1. Y₃In₅S₁₂ (space group No. 11): r²SCAN shear modulus 26.7 GPa, Young's modulus E 70.4 GPa, lateral contraction ratio ν 0.32, calculated density 4.51 g/cm³, bulk modulus of elasticity 62.4 GPa, elastic anisotropy (universal index) 1.0
2. Li4CoF7 (space group Imm2): r²SCAN+U net spin moment 0.00 μB/atom